Computed values

MgAuIn in No. 216, wavelength: 633, thickness: 10; DFT-PBEsol; b*: 31; C* (CIE L*C*h): 31; α_sol (flat surface): 23 %; luminous transmittance in daylight (10 nm film): 56 %; spectral width of the hyperbolic region: 0.00 eV; difference in reflectivity between polarization directions at a wavelength of 633 nm: 0 points
Pd7Be in R32, wavelength: 633, thickness: 10; DFT-r2SCAN; b*: 2; C* (CIE L*C*h): 2; α_sol (flat surface): 33 %; luminous transmittance in daylight (10 nm film): 20 %; spectral width of the hyperbolic region: 0.00 eV; difference in reflectivity between polarization directions at a wavelength of 633 nm: 1 points
Hf4N5 in No. 87, wavelength: 633, thickness: 10; DFT-PBE; b*: -8; C* (CIE L*C*h): 11; α_sol (flat surface): 62 %; luminous transmittance T_lum at a film thickness of 10 nm: 58 %; spectral width of the hyperbolic region: 0.00 eV
ScI2 in P-3m1, wavelength: 633, thickness: 10; DFT-PBEsol; b*: -17; C* (CIE L*C*h): 17; α_sol (flat surface): 68 %; luminous transmittance T_lum at a film thickness of 10 nm: 92 %; spectral width of the hyperbolic region: 1.15 eV
NaTcO3 in Pm-3m, wavelength: 633, thickness: 20; DFT-PBEsol; b*: 11; C* (CIE L*C*h): 70; α_sol (flat surface): 32 %; luminous transmittance T_lum at a film thickness of 20 nm: 88 %; spectral width of the hyperbolic region: 0.00 eV
LuYAu2 in Fm-3m, wavelength: 633, thickness: 10; DFT-PBEsol; b*: 10; C* (CIE L*C*h): 13; α_sol (flat surface): 37 %; luminous transmittance in daylight (10 nm film): 52 %; spectral width of the hyperbolic region: 0.00 eV; difference in reflectivity between polarization directions at a wavelength of 633 nm: 0 points
321 phase Nb3CAs2, wavelength: 633, thickness: 10; r2SCAN+rVV10; b*: 1; C* (CIE L*C*h): 1; α_sol (flat surface): 46 %; luminous transmittance in daylight (10 nm film): 24 %; spectral width of the hyperbolic region: 0.00 eV; difference in reflectivity between polarization directions at a wavelength of 633 nm: 18 points